Calculated properties

We ran RPBE//r2SCAN+rVV10 on the reaction Cl* + SiMe3* → SiMe3Cl (ligand's removal by a reducing agent's fragment; following SiMe3Cl → SiMe3* + Cl*; the grafted Si is bonded to three Ta of the surface) on pristine Ta(110) surface (lateral cell area of 1.23 nm²) (remark: not checked against measurements; its electronic state is in doubt) and found that its ΔE‡_rev (adsorbed products) is 0.23 eV. When the pre-reaction complex of the gas-phase oxidative addition Pt(CH₃)₂(CO) + CH₃CH₂I → Pt(C₂H₅)(CH₃)₂I(CO) (calculated as a singlet) is calculated with ωB97M-V//ωB97X-D3(BJ) (remark: not checked against measurements), the H_rel (298 K, separated reactants as zero) is -78.1 kJ mol⁻¹. When an O atom (of a hydroxyl; neighbours In at 2.16 Å (which has 5 O), In at 2.24 Å (5 O), In at 2.65 Å (5 O); H at 0.974 Å; 0.97 Å from the defect) at an O vacancy holding two H (charge +2; as one H on metal and a hydroxyl; the missing O was bonded to 2 In, 1 Ga and 1 Zn; nearest metals Zn at 2.0 Å, In at 2.2 Å, In at 2.3 Å, Ga at 2.5 Å and In at 3.4 Å) in amorphous In-Ga-Zn oxide (In:Ga:Zn = 1:2:1) is calculated with r2SCAN (remark: such values missed their lab check; a learned potential made the glass), the C_Q(¹⁷O) is -5.96 MHz and the EFG tensor asymmetry is 0.77. We ran PBE0-D3(BJ)/SMD//B3LYP-D4 on the aqueous cleavage of the Sc-N bond of Sc(OH)2(H2O)-NHSc(OH)2(H2O) (a cluster model of ScN) by OH⁻ (3 further explicit waters, etchant at 1 mol/L, hydrolysis) (remark: this method missed its lab check; includes the metal's uptake of water; the metal may hold too few waters; forms with a further bridge, which can be much lower, were left out) and found that its relative Gibbs energy of the post-reaction complex (25 °C, separated reactants as zero) is -124.6 kJ mol⁻¹. When ZnO (P63mc) at a doping level of 2.6×10²¹ cm⁻³ (6.25% substitution of Zn by Mo) (periodic array of neutral dopants, undoped r2SCAN lattice, site symmetry m, no SOC) is calculated with TASK on r2SCAN geometries (remark: not checked against measurements; another form is close in energy, and other methods may prefer it; dopant states pin the Fermi level, so the carrier count is an estimate), the doping-induced shift of the lowest majority-spin CBM sublevel is -0.501 eV, the spectral weight of the lowest sublevel of the split conduction band edge (majority spin) is 25 %, the dopant-induced energy shift of the second-lowest level arising from conduction-band-edge splitting in the majority-spin channel is -0.251 eV, the second-lowest split CB-edge level spectral weight, majority spin is 60 %, the change on doping of the energy of the third-lowest level split off the conduction band edge, majority-spin channel is 0.663 eV and the spectral weight of level 3 (third-lowest in energy) of the split conduction band edge, majority spin is 8 %. We ran LAK with a full core hole on r2SCAN geometries on an O atom (of a hydroxyl; neighbours Ga at 1.94 Å (which has 4 O), Zn at 2.11 Å (4 O), In at 2.24 Å (6 O); H at 0.974 Å; 0.97 Å from the defect) at interstitial H (charge +1; as a hydroxyl; nearest metals Ga at 2.3 Å, Zn at 2.6 Å, In at 2.6 Å, Zn at 3.1 Å and Zn at 3.4 Å) in amorphous InGaZnO4 of low density (5.24 g/cm³) (1 eV broadening, energy scale calibrated to ZnO's measured peak) (remark: not checked against measurements; a learned potential made the glass) and found that its absolute height of the 1st of 3 peaks in the oxygen K-edge absorption spectrum is 1.95 Mb, its O K-edge XAS intensity at the top of peak 2 of 3 (as a cross section) is 0.71 Mb and its O K-edge XANES intensity at the top of peak 3 of 3 (as a cross section) is 0.67 Mb. When the aqueous oxidation of the Ge-Ge bond of GeH2(OH)-GeH3 (a cluster model of germanium) by H2O2 with HCl (3 further explicit waters, etchant at 1 mol/L, its parts already together, multistep oxidation) is calculated with LC-ωPBE-D3(BJ)/SMD//B3LYP-D4 (remark: this method missed its lab check; ωB97M-V's barriers for Ge and SiGe are far above those from measured etch rates), the activation free energy at 25 °C (largest rise from the reactants or any earlier minimum, on or off the pathway) is 139.0 kJ mol⁻¹ and the common logarithm of the transition-state theory (TST) rate per bond per second with 1 molar pre-associated etchant at 25 °C is -11.6. We ran r2SCAN on Si diffusion along the coincidence interface of Cu(111) with Si-terminated 3C-SiC(111) (13:9 coincidence cell, rotation angle 13.9°, SiC strained by -1.4% and -1.4%) (remark: this method missed its lab check; an idealized interface) and found that its Ea along [1̄01], with any defect formation energy included is 1.99 eV and its Ea along [12̄1], with any defect formation energy included is 1.99 eV. When Ni-site Cd in Ni2 Si1 (Pnma, No. 62) (lowest-energy inequivalent site) is calculated with r2SCAN, the partial charge on cadmium from Bader analysis is 0.31 e, the Cd magnetic moment is 0 μ_B, the relaxation volume is 11.0 Å3, the shortest cadmium-silicon distance is 2.55 Å and the shortest cadmium-nickel distance is 2.59 Å. When H₃O⁺-mediated Sn–O bond hydrolysis in Sn(OH)₃–OSn(OH)₃ (SnO₂ cluster model) in aqueous solution (6 additional explicit water molecules, 1 M etchant, hydrolysis) is calculated with PBE0-D3(BJ)/SMD//B3LYP-D4 (remark: this method missed its lab check; the change with temperature is unreliable; the metal has fewer neighbors than in many solids, so may react far more easily than its film; the metal may hold too few waters; ωB97M-V's barriers on metals are below measured ones; forms with a further bridge, which can be much lower, were left out), the log₁₀(k_TST/s⁻¹) per bond (80 °C, [etchant] = 1 M) is 5.2 and the log₁₀(k_TST/s⁻¹) per bond (160 °C, [etchant] = 1 M) is 6.5. We ran r2SCAN ΔSCF on r2SCAN+rVV10 geometries on an O atom (in a molecule with no bond to the surface; bonded to C and Hf; O-C 1.39 Å, O-Hf 1.93 Å; one of 3 alike) of intact adsorbed Hf(OMe)4 on 1 ML H(fcc)/Ru(0001) (adsorption density 0.99 nm⁻²) (remark: not checked against measurements; the hole is probably overscreened in this small cell) and found that its core-level O 1s binding-energy shift (relative to O bonded to C and Hf in gaseous Hf(OMe)4, after adding the adsorbate-free surface's work function) is -0.84 eV and its final-state (screening) part of the O 1s shift (relative to O bonded to C and Hf in gaseous Hf(OMe)4, after adding the adsorbate-free surface's work function) is -1.56 eV. We ran LAK on r2SCAN geometries on a Zn atom (neighbours O at 1.94, 1.99, 2.08 and 2.17 Å; H at 1.85 Å; nearest metal In at 3.08 Å; 1.85 Å from the defect) at interstitial H (charge -1; as H on metal; nearest metals Zn at 1.8 Å, In at 1.9 Å, Ga at 2.6 Å, Ga at 3.0 Å and In at 3.0 Å) in amorphous mixed oxide of indium, gallium and zinc in the atomic proportions 3:2:1 (remark: such values missed their lab check; a learned potential made the glass; usually not the lowest form at this charge; the sign means little, as η is near 1) and found that its ⁶⁷Zn quadrupolar coupling constant C_Q is -19.6 MHz and its EFG tensor asymmetry is 0.94. We ran binary-encounter-Bethe (BEB) theory on G0W0 levels//ωB97X-D3(BJ) on gaseous ZrF2(OH)2 (name: difluorodihydroxozirconium) (remark: not checked against measurements) and found that its maximum total electron-impact ionization cross section is 10.4 Å² and its electron energy E_max at peak ionization cross section is 100 eV. When a surface Zn atom (bonded to 2 F and 2 O, and to Cl of the adsorbate; 1.3 Å below the adsorbate-free surface's top heavy atom) beside reacted TiCl4 (split into Cl3Ti (on F, O and Zn) and Cl (on Zn)) on fluorinated wurtzite ZnO(10-10), with 11.9 F per nm² (coverage 0.75 per nm²) is calculated with HSE06 ΔSCF on r2SCAN+rVV10 geometries (remark: its lab check passed, but had no case like this; the surface is metastable, as it has a lower form; other products may be lower), the ΔEB(Zn 2p3/2) relative to the substrate line is 0.66 eV. We ran r2SCAN-D4//ωB97X-D3(BJ) on the gas-phase dissociative electron attachment e⁻ + MoO2H(iPr-amd) → MoO2(iPr-amd)⁻ + H (iPr-amd: N,N'-diisopropylacetamidinato) (remark: not checked against measurements) and found that its thermochemical threshold Eth(0 K) is 1.48 eV. When the vapor-phase ligand metathesis of SiHCl(CH₃)₂ with AlH₃ giving SiH₂ClCH₃ and AlH₂(CH₃) is calculated with PBE0-D3(BJ)//ωB97X-D3(BJ) (remark: not checked against measurements), the singlet TS enthalpy relative to isolated reactants (T = 298 K) is 63.9 kJ mol⁻¹. We ran HSE06 on a vacancy of Si next to interstitial H in β-Si3N4 (P63/m) (net spin 0 μB at charge +1 and 1 μB at charge 0, in a metastable form at charge 0) (remark: the same atoms are lower as another defect; such values missed their lab check) and found that its structural relaxation energy of the q = +1 state from the atomic positions of the q = 0 state is 1.42 eV, its dimensionless Huang–Rhys coupling constant S for the defect relaxing in charge state +1 from its charge 0 geometry is 22, its effective phonon energy ħΩ in charge state +1, along the +1/0 configuration coordinate is 61 meV, its structural relaxation energy of the q = 0 state from the atomic positions of the q = +1 state is 1.29 eV, its dimensionless Huang–Rhys coupling constant S for the defect relaxing in charge state 0 from its charge +1 geometry is 18 and its effective phonon energy ħΩ in charge state 0, along the +1/0 configuration coordinate is 66 meV. When one impact of a neutral 35 eV Ar atom on Mo(110) surface with θ_O = 0.5 ML in threefold hollow sites and (2×1) order (incident normal to the surface, aimed at a point 0.1 Å from the highest Mo atom, on a line 1.77 Å from O 1.1 Å above the top and 1.78 Å from O 1.1 Å above the top, slab at 0 K, depths below the host's highest atom, with negative values above it) is calculated with r2SCAN molecular dynamics (remark: one trajectory, not a mean), the Ek(slab) after 1 fs is 0.00 eV, the Ek(slab) after 6 fs is 0.00 eV, the Ek(slab) after 11 fs is 0.01 eV, the Ek(slab) after 16 fs is 0.14 eV, the Ek(slab) after 22.4 fs is 1.94 eV and the Ek(slab) after 24.7 fs is 5.30 eV. When Al-site Zn complexed with Al-site Hf in corundum (Al₂O₃) (charge -1, spin 1/2, about C1 symmetry, nucleus: Al with 6 O at 1.78 to 2.01 Å, 3.63 Å from the atom with the most spin) is calculated with PBEsol on HSE06 geometries, the aluminum-27 nuclear quadrupole coupling eQV_zz/h is -6.36 MHz and the atomic spin population (Voronoi partitioning) is 0.009 electrons. We ran LAK ΔSCF on r2SCAN geometries on an O atom (neighbours Ga at 1.90 Å (which has 3 O), Ga at 1.91 Å (5 O), In at 2.14 Å (6 O); 2.98 Å from the defect) at an O vacancy holding one H (charge -1; as H on metal; the missing O was bonded to 3 Ga; nearest metals Ga at 1.9 Å, Ga at 2.2 Å, Ga at 2.5 Å, Ga at 2.5 Å and Ga at 2.9 Å) in amorphous In-Ga mixed oxide with a molar In-to-Ga ratio of 1:2 (remark: not checked against measurements; a learned potential made the glass; metals trap two of the electrons, and in HSE06 such forms are almost never as stable as charge +1; includes a lasting rearrangement of the glass; without the cell's charged background, about 0.2 eV higher per unit of positive charge) and found that its O 1s core-level binding energy shift relative to the O average in the defect-free film is -0.42 eV. When the cleavage of the Si–N bond in the cluster model Si(OSiH₃)₂(NH₂)–NHSiH₃ of silicon oxynitride by OH⁻ and N(CH₃)₄⁺ in water (3 additional explicit water molecules, 1 M preassociated etchant, alternative associative pathway, not the lowest path found) is calculated with LC-ωPBE-D3(BJ)/SMD//B3LYP-D4 (remark: this method missed its lab check; ωB97M-V's Si-N barriers are far below those from measured etch rates), the largest free energy barrier at 25 °C measured from the reactants or any preceding minimum is 69.4 kJ mol⁻¹. We ran HISS on near-interface Ge_In in an a-HfO₂/a-In₃GaZn₂O₈ stack (0.7 Å into the amorphous In3GaZn2O8 from interface 2, at a site bonded to 6 O, Fermi level at the VBM of amorphous In3GaZn2O8, against Ge and tetragonal In) (remark: one site in one model; a hybrid's energy for a metal is a doubtful reference; not checked against measurements) and found that its defect formation energy in charge state +1 is -2.44 eV, its defect formation energy in charge state 0 is 1.98 eV and its defect formation energy in charge state -1 is 5.31 eV. When rock salt-type GaN:Be,Ge (4.17% Be, 4.17% Ge, relative to all cations) (zero stress, one Ga₄₄Be₂Ge₂N₄₈ special quasirandom structure (SQS)) is calculated with r2SCAN (remark: the same calculation in HSE06 missed its lab check), the calculated VBM–CBM gap (counting any defect levels) is 1.15 eV. When the aqueous cleavage of the Sc-O bond of Sc(OH)F(H2O)-OSc(OH)2(H2O) (a cluster model of Sc2O3) by F⁻ (3 further explicit waters, etchant at 1 mol/L, a path on which the metal first binds the new group) is calculated with PBE0-D3(BJ)/SMD//B3LYP-D4 (remark: this method missed its lab check; the change with temperature is unreliable; the metal has fewer neighbors than in many solids, so may react far more easily than its film; the metal may hold too few waters; ωB97M-V's barriers on metals are below measured ones; forms with a further bridge, which can be much lower, were left out), the log₁₀(k_TST/s⁻¹) per bond (80 °C, [etchant] = 1 M) is 6.6.